Task: estimate the DFT (r2SCAN) result for tetragonal Cu1 Si2 Zr1 in I4/mmm.
Answer: ratio of absorption cross-section to particle volume for a small sphere suspended in water at wavelengths of 400 to 700 nm 12 μm²/μm³ and ratio of absorption cross-section to particle volume for a small sphere suspended in water at wavelengths of 700 to 1350 nm 4.6 μm²/μm³

Task: estimate the DFT (r2SCAN) result for Li3DySb2 in P-3m1.
Answer: ratio of absorption cross-section to particle volume for a small sphere suspended in water at wavelengths of 400 to 700 nm 10 μm²/μm³ and ratio of absorption cross-section to particle volume for a small sphere suspended in water at wavelengths of 700 to 1350 nm 1.5 μm²/μm³

Task: estimate the DFT (r2SCAN) result for YScP2 in P4/mmm.
Answer: ratio of absorption cross-section to particle volume for a small sphere suspended in water at wavelengths of 400 to 700 nm 13 μm²/μm³ and ratio of absorption cross-section to particle volume for a small sphere suspended in water at wavelengths of 700 to 1350 nm 4.1 μm²/μm³

Q: What does DFT (r2SCAN) give for La3Zn3Ge2 in Cmcm?
A: The ratio of absorption cross-section to particle volume for a small sphere suspended in water at wavelengths of 400 to 700 nm is 16 μm²/μm³ and the ratio of absorption cross-section to particle volume for a small sphere suspended in water at wavelengths of 700 to 1350 nm is 5.7 μm²/μm³.

Q: What does DFT (r2SCAN) give for Ti3MnCo2 in P4/mmm?
A: The ratio of absorption cross-section to particle volume for a small sphere suspended in water at wavelengths of 400 to 700 nm is 7.7 μm²/μm³ and the ratio of absorption cross-section to particle volume for a small sphere suspended in water at wavelengths of 700 to 1350 nm is 3.8 μm²/μm³.

Task: estimate the DFT (r2SCAN) result for cubic Cu1 Se4 Zr2 in Fd-3m.
Answer: ratio of absorption cross-section to particle volume for a small sphere suspended in water at wavelengths of 400 to 700 nm 17 μm²/μm³ and ratio of absorption cross-section to particle volume for a small sphere suspended in water at wavelengths of 700 to 1350 nm 5.1 μm²/μm³

Q: What does DFT (r2SCAN) give for ZrRh2Al5 in I4/mmm?
A: The ratio of absorption cross-section to particle volume for a small sphere suspended in water at wavelengths of 400 to 700 nm is 13 μm²/μm³ and the ratio of absorption cross-section to particle volume for a small sphere suspended in water at wavelengths of 700 to 1350 nm is 4.8 μm²/μm³.

Task: estimate the DFT (r2SCAN) result for Zr3NiIr2Ga3 in P-62m.
Answer: ratio of absorption cross-section to particle volume for a small sphere suspended in water at wavelengths of 400 to 700 nm 10 μm²/μm³ and ratio of absorption cross-section to particle volume for a small sphere suspended in water at wavelengths of 700 to 1350 nm 3.6 μm²/μm³

Q: What does DFT (r2SCAN) give for monoclinic La1 Ru1 Zn2 in P21/m?
A: The ratio of absorption cross-section to particle volume for a small sphere suspended in water at wavelengths of 400 to 700 nm is 17 μm²/μm³ and the ratio of absorption cross-section to particle volume for a small sphere suspended in water at wavelengths of 700 to 1350 nm is 5.2 μm²/μm³.

Task: estimate the DFT (r2SCAN) result for orthorhombic Cu2 Pt1 Si1 in Immm.
Answer: ratio of absorption cross-section to particle volume for a small sphere suspended in water at wavelengths of 400 to 700 nm 18 μm²/μm³ and ratio of absorption cross-section to particle volume for a small sphere suspended in water at wavelengths of 700 to 1350 nm 5.3 μm²/μm³

Q: What does DFT (r2SCAN) give for tetragonal Ag1 Co1 Zr2 in P4/mmm?
A: The ratio of absorption cross-section to particle volume for a small sphere suspended in water at wavelengths of 400 to 700 nm is 18 μm²/μm³ and the ratio of absorption cross-section to particle volume for a small sphere suspended in water at wavelengths of 700 to 1350 nm is 6.2 μm²/μm³.

Q: What does DFT (r2SCAN) give for hexagonal Ir1 La1 Sn1 in P-62m?
A: The ratio of absorption cross-section to particle volume for a small sphere suspended in water at wavelengths of 400 to 700 nm is 11 μm²/μm³ and the ratio of absorption cross-section to particle volume for a small sphere suspended in water at wavelengths of 700 to 1350 nm is 5.5 μm²/μm³.

Task: estimate the DFT (r2SCAN) result for tetragonal Ca1 Ir1 Pt1 Si2 in I-4m2.
Answer: ratio of absorption cross-section to particle volume for a small sphere suspended in water at wavelengths of 400 to 700 nm 20 μm²/μm³ and ratio of absorption cross-section to particle volume for a small sphere suspended in water at wavelengths of 700 to 1350 nm 5.2 μm²/μm³

Q: What does DFT (r2SCAN) give for Mg2IrAl3 in R-3m?
A: The ratio of absorption cross-section to particle volume for a small sphere suspended in water at wavelengths of 400 to 700 nm is 15 μm²/μm³ and the ratio of absorption cross-section to particle volume for a small sphere suspended in water at wavelengths of 700 to 1350 nm is 4.3 μm²/μm³.

Task: estimate the DFT (r2SCAN) result for orthorhombic Ba2 Ge4 Pd5 in Cmce.
Answer: ratio of absorption cross-section to particle volume for a small sphere suspended in water at wavelengths of 400 to 700 nm 21 μm²/μm³ and ratio of absorption cross-section to particle volume for a small sphere suspended in water at wavelengths of 700 to 1350 nm 7.1 μm²/μm³

Q: What does DFT (r2SCAN) give for hexagonal Al3 C3 Gd1 in P63/mmc?
A: The ratio of absorption cross-section to particle volume for a small sphere suspended in water at wavelengths of 400 to 700 nm is 8.3 μm²/μm³ and the ratio of absorption cross-section to particle volume for a small sphere suspended in water at wavelengths of 700 to 1350 nm is 2.3 μm²/μm³.